Simulation summary

elementary step Ru(C2H5)F4* + * → RuF4* + C2H5* on Ru(0001)
functional: harmonic transition-state theory on optB88-vdW//rev-vdW-DF2
remark: the same calculation in rev-vdW-DF2 missed its lab check on barriers; the saddle has no imaginary mode on a rigid slab; further bonds break past the saddle
log10 of the forward rate constant in s⁻¹ (200 °C): 8.6
log10 of the forward rate constant in s⁻¹ (300 °C): 9.3
log10 of the forward rate constant in s⁻¹ (400 °C): 9.9
log10 of the backward rate constant in s⁻¹ (300 °C, per site at unit coverages): 7.7

elementary step CHCHO* + * → HCO* + CH* on Mo(321)
functional: harmonic transition-state theory on optB88-vdW//rev-vdW-DF2
remark: the same calculation in rev-vdW-DF2 missed its lab check on barriers
log10 of the forward rate constant in s⁻¹ (200 °C): 3.6
log10 of the forward rate constant in s⁻¹ (300 °C): 5.2
log10 of the forward rate constant in s⁻¹ (400 °C): 6.4
log10 of the backward rate constant in s⁻¹ (300 °C, per site at unit coverages): 3.8